Simulation summary

crystal; symmetry; system; theory; remark; result; experimental value
HfZr2N3; Immm; (001) surface, 9.6 Å film; vdW-DF-cx; -; electronic density of states near the Fermi level (within about 0.2 eV) 0.346 states/eV per atom; -
PtNiSi(1 1 0) surface; No. 216; 7.8 Å thick film; DFT-PBE; -; surface formation energy 1.47 J/m2; -
bcc vanadium; -; Mo at a substitutional site, on 1 of 32 sublattice sites; SCAN; -; electronic density of states near the Fermi level (within about 0.4 eV) 1.539 states/eV per atom; -
WVS2Te2; No. 156; Br-on-Te substitution (next to 3 V), on 1 of 8 sublattice sites; PBE+D3(BJ); -; substitution energy -0.77 eV; -
rhombohedral LaGaO3; R-3c; (11-20) surface, 5.5 Å film; MACE-MPA-0+D3(BJ) (machine-learned potential); -; surface formation energy 1.23 J/m2; -
2H-WTe2; P63/mmc; sheet, 1 layer; DFT-PBE; -; calculated direct band gap 1.018 eV; -
aluminum sulfide; No. 9; neutral S-site vacancy (site 1 of 3), 30-site supercell, μ_S at the S-rich limit; DFT-r2SCAN; -; defect formation energy 3.20 eV; -
PtNiSiGe; P21; (100) surface, 10.8 Å film; rev-vdW-DF2; -; electronic density of states near the Fermi level (within about 0.2 eV) 0.393 states/eV per atom; -
HfSnS2Se2; No. 6; two-dimensional crystal, 2-layer; PBE+D3(BJ); doubtful; workfunction 5.78 eV; -
CsCl-type cesium iodide(1 1 0) surface; -; 6.4 Å thick film; PBE+D3(BJ); -; electron affinity χ 1.47 eV; CsI (Pm-3m): electron affinity = 0.1 eV
Rh3Si2(0001) surface; No. 164; 5.0 Å thick film; DFT-PBEsol; -; "average nearest-neighbor distance 2.383 angstrom; slab thickness between the outermost nuclei 3.073 angstrom; smallest interatomic separation 2.360 angstrom"; -
niobium phosphide(1 1 0) surface; No. 109; 5.9 Å thick film; DFT-PBEsol; -; surface formation energy 2.49 J/m2; -
NbW2MoSe8; Pmm2; S substituting for Se (next to 2 Mo and 1 W), 1 in 16; DFT-r2SCAN; doubtful: it includes the strain energy of another functional's geometry; substitution energy -0.36 eV; -
AgIn3; No. 194; Mn-on-Ag substitution, on 1 of 6 sublattice sites; PET-OMat-S (machine-learned potential); -; substitution energy 0.93 eV; -
SiGe7; No. 215; -; MACE-MPA-0 (machine-learned potential); -; "max. Γ phonon freq. (computed cell) 340.5 cm-1; mixing energy relative to Ge and Si in the Fd-3m structure 3.935 meV per atom"; -
Hf4TiSnS12; No. 2; -; vdW-DF-cx; -; cell volume per atom 21.2 A^3/atom; -